{"formula": "underdense amorphous InGaZnO4 of density 4.75 g/cm³", "case": "O atom (bonded to 1 In, 1 Ga and 1 Zn; 3.90 Å from the defect) at an O vacancy holding one H (charge +1; as H on metal; the missing O was bonded to 1 In and 2 Ga; nearest metals In at 2.0 Å, Ga at 2.7 Å, Ga at 2.9 Å, Zn at 3.2 Å and Zn at 3.3 Å)", "xc": "HSE06 on r2SCAN geometries", "remark": "such values missed their lab check; a learned potential made the glass; includes a lasting rearrangement of the glass", "quadrupole coupling C_Q of ¹⁷O [MHz]": 4.80}
{"formula": "dissociation of H from adsorbed AlH2(N(CH3)3), leaving AlH(N(CH3)3)* with H* also adsorbed, on the Al/Ir-terminated (110) facet of IrAl", "xc": "harmonic transition-state theory on optB88-vdW//rev-vdW-DF2", "remark": "the same calculation in rev-vdW-DF2 missed its lab check on barriers; a bond is so stretched that an adsorbate may be little more than its pieces", "log10 of the forward rate constant in s⁻¹ (200 °C)": 11.1, "log10 of the forward rate constant in s⁻¹ (300 °C)": 11.4, "log10 of the forward rate constant in s⁻¹ (400 °C)": 11.7, "log10 of the backward rate constant in s⁻¹ (300 °C, per site at unit coverages)": 10.2}
{"formula": "monoclinic ZrO2", "sg": "P21/c", "case": "interstitial Zr, charge -1, spin 1/2, about C1 symmetry", "xc": "DD-PBE0 on HSE06 geometries", "net spin on all the O atoms [electrons]": 0.25, "net spin on all the Zr atoms [electrons]": 0.74}
{"formula": "bare (111) face of copper", "case": "reaction [C6H5N]H* + SiH3(NiPr2) → [C6H5N]SiH3* + HNiPr2 (SiH3(NiPr2) = (diisopropylamino)silane) at a full inhibitor layer of aniline (bound by aniline → C6H6N* + ½ H2; 5.4 per nm²), A = 1.48 nm², P = 10 Pa", "xc": "transition-state theory on optB88-vdW//r2SCAN+rVV10", "remark": "not checked against measurements; from a constrained structure, not a true saddle; with estimated vibrations", "log10 of the rate constant of the reaction from the adsorbed state in s⁻¹ (250 °C)": -52.3}
{"formula": "a free-standing (01-11) film of 6 cation layers cut from hexagonal (P-3m1) La2O3", "case": "indexed on a 3.9 × 3.9 × 6.1 Å cell, 2×1 cell, with 5 H2O taken up on each face per 55 Å² cell", "xc": "r2SCAN+rVV10", "remark": "not checked against measurements", "mean cation Bader charge in cation layer 1 (counted from the surface, mean of both faces) [e]": 2.15, "mean cation Bader charge in cation layer 2 (counted from the surface, mean of both faces) [e]": 2.09, "mean cation Bader charge in cation layer 3 (counted from the surface, mean of both faces) [e]": 2.08}
{"formula": "short-circuited TiN(110)/wurtzite AlN(0001)/TiN(110) capacitor", "case": "8 cation layers, rock-salt TiN strained to match the film, abrupt interfaces, single domain, layers numbered along the polarization direction", "xc": "r2SCAN+rVV10", "remark": "not checked against measurements; the electrode is strained by up to 6.0%", "density of states at the Fermi level in cation plane 7 [per eV per cation]": 0.0038, "density of states at the Fermi level in cation plane 8 [per eV per cation]": 0.021}
{"formula": "P substituting for Rh at the Σ3 (112)[1-10] symmetric tilt grain boundary in RhAl with the CsCl structure", "case": "solute replacing Rh at 1.4 Å from the GB plane, coverage of 1 atom per 0.87 nm²", "xc": "r²SCAN", "remark": "not checked against measurements", "segregation energy from a substitutional site in bulk RhAl (negative if bound) [eV]": -1.34}
{"formula": "β-Si3N4", "sg": "P63/m", "case": "C on Si's site next to O on N's site, in its lowest form at each charge", "xc": "HSE06", "remark": "not checked against measurements", "change in formation energy at a hydrostatic volume change of -1.5% (charge +1, Fermi level at the valence band top) [meV]": -152, "change in formation energy at a hydrostatic volume change of +1.5% (charge +1, Fermi level at the valence band top) [meV]": 139, "change in formation energy at -2% biaxial strain in the (001) plane (charge +1, Fermi level at the valence band top) [meV]": -80, "change in formation energy at +2% biaxial strain in the (001) plane (charge +1, Fermi level at the valence band top) [meV]": -27, "change in formation energy at -1% strain under uniaxial stress along [100] in the most favourable orientation (charge +1, Fermi level at the valence band top) [meV]": -107, "change in formation energy at +1% strain under uniaxial stress along [100] in the most favourable orientation (charge +1, Fermi level at the valence band top) [meV]": -61}